At the r2SCAN meta-GGA level, Hf3Zr2TiN6 (space group P-3m1) shows a density of states within about 0.4 eV of the Fermi level of 0.317 states/eV per atom.
According to HSE06 hybrid DFT, the (11-20) surface of NaSe (space group P63/mmc) (9.3 Å film) has an electron affinity of 3.0 eV.